Calculated properties

r²SCAN+SOC predicts that the (11-20) surface of La$_{2}$SbSe [R-3m] (11.1 Å thick film) has a work function of 2.84 eV. HSE06 gives Ru$_{3}$Ag$_{2}$Cu$_{2}$ [P-1] a volume per atom of 14.3 Å³ per atom. PBEsol gives the (11-20) surface of RbEuS$_{2}$ [R-3m] (6.2 Å thick film) an average nearest-neighbor distance ⟨d$_{NN}$⟩ of 2.842 Å, a distance between the top and bottom atomic planes of the slab of 4.492 Å and a smallest interatomic separation of 2.667 Å. r2SCAN gives an As-for-O substitution (next to 1 V) in cubic zirconium vanadate [Pa-3] (1 of 28 replaced) a calculated maximum gap around the Fermi energy of 1.014 eV and a calculated E$_{LUMO}$ − E$_{HOMO}$ of 1.014 eV. As measured, undoped ZrV2O7 (Pa-3) has an optical gap of 2.05 eV (ceramic, 298 K, UV-vis absorption). PBEsol gives the (10-10) surface of Sc$_{3}$Ga [P6$_{3}$/mmc] (10.7 Å thick film) a surface energy per unit area of 1.45 J m-2. HSE06 predicts that the (10-10) surface of ordered Sn$_{0.5}$Ge$_{0.25}$Si$_{0.25}$ [P-3m1] (H-terminated 3.7 Å slab) has a calculated minimum direct band gap of 1.006 eV. MACE-MPA-0 (machine-learned potential) predicts that a neutral missing Ge atom (site 2 of 8) in ordered Ge$_{0.8}$Si$_{0.2}$ [Cm] (50-atom simulation cell, Ge-rich chemical potentials) has an E$_{form}$ of 1.92 eV. SOGGA gives a neutral S vacancy (site 2 of 4) in MgZn3S2Se2 [P3m1] (64-atom cell, from the pure elements) (remark: doubtful: it includes the strain energy of another functional's geometry) an E$_{form}$ of 3.74 eV.